Ag in place of one Mo atom 2.1 Å below the Mo(110) surface / rev-vdW-DF2 / height of Ag above the clean surface's top atoms -2.15 Å / displacement of Ag from the lattice site 0.02 Å / distance from Ag to the nearest Mo 2.78 Å / Bader charge of Ag -0.56 e / largest displacement of a host atom 0.16 Å
single Ag_Al defect in the first atomic layer of CoAl(110) (Al/Co termination) / rev-vdW-DF2 / height of Ag above the clean surface's top atoms 0.27 Å / displacement of Ag from the lattice site 0.27 Å / distance from Ag to the nearest Co 2.58 Å / distance from Ag to the nearest Al 2.83 Å / Bader charge of Ag -0.30 e / largest displacement of a host atom 0.08 Å
Ag in place of one Co atom in the top plane of the ferromagnetic Co(0001) surface / rev-vdW-DF2 / height of Ag above the clean surface's top atoms 0.58 Å / displacement of Ag from the lattice site 0.58 Å / distance from Ag to the nearest Co 2.59 Å / Bader charge of Ag -0.23 e / change in the slab's magnetic moment -1.9 μB / largest displacement of a host atom 0.05 Å
Si-terminated NiSi2(111) with one Si atom in the surface plane replaced by Ag / rev-vdW-DF2 / height of Ag above the clean surface's top atoms 0.40 Å / displacement of Ag from the lattice site 0.40 Å / distance from Ag to the nearest Ni 2.58 Å / distance from Ag to the nearest Si 2.83 Å / Bader charge of Ag 0.00 e / largest displacement of a host atom 0.10 Å
Ag substituting for one Nb atom in the first layer of the Nb(110) surface / rev-vdW-DF2 / height of Ag above the clean surface's top atoms 0.10 Å / displacement of Ag from the lattice site 0.10 Å / distance from Ag to the nearest Nb 2.86 Å / Bader charge of Ag -0.79 e / largest displacement of a host atom 0.13 Å
Ag substituting for one Nb atom at a depth of 3.3 Å in Si-terminated NbSi2(10-12) / rev-vdW-DF2 / height of Ag above the clean surface's top atoms -3.39 Å / displacement of Ag from the lattice site 0.11 Å / distance from Ag to the nearest Si 2.59 Å / distance from Ag to the nearest Nb 3.15 Å / Bader charge of Ag -0.31 e / largest displacement of a host atom 0.17 Å
Ag substituting for one Si atom at a depth of 0.3 Å in Ni/Si-terminated NiSi(111), indices refer to a cell with b < a < c / rev-vdW-DF2 / height of Ag above the clean surface's top atoms 0.11 Å / displacement of Ag from the lattice site 0.54 Å / distance from Ag to the nearest Ni 2.56 Å / distance from Ag to the nearest Si 2.59 Å / Bader charge of Ag -0.07 e / largest displacement of a host atom 0.20 Å